{"compound": "polar o-phase (Pca21) Hf₀.₅Zr₀.₅O₂ (001) film with 6 layers of metal ions and vacuum on both sides", "system": "P ∥ c, alternating Hf/Zr planes, 2 H₂O(ads) per face and 1 H⁺ moved (P+ face → P− face) per 26 Å²", "method": "HSE06 on r2SCAN+rVV10 geometries", "remark": "not checked against measurements; rough, as the bare film leaves this phase", "ΔE per cell for H₂O uptake by the bare film (ΔE < 0 is favorable) [eV]": -5.023}
{"compound": "a free-standing (110) film of 2 cation layers cut from tetragonal (P42/nmc) HfO2", "system": "indexed on a 3.6 × 3.6 × 5.2 Å cell, with 2 H2O taken up on each face per 26 Å² cell", "method": "one-shot HSE06 on r2SCAN+rVV10 orbitals and geometries", "remark": "the same calculation in r2SCAN+rVV10 missed its lab check; the bare film was held to its symmetry", "[E(slab + n H₂O) − E(bare slab) − n E(H₂O)]/n [eV]": -2.386}
{"compound": "polar o-phase (Pca21) ZrO₂ (101) film with 12 layers of metal ions and vacuum on both sides", "system": "polarization along the c axis, (1×2) surface cell, 1 O²⁻ added to the positive side and 1 removed from the negative side per 74 Å²", "method": "LDA on r2SCAN+rVV10 geometries", "remark": "not checked against measurements; rough, as the bare film leaves this phase", "formation energy per surface charge pair, referenced to the bare film (negative values are favorable) [eV]": -0.751}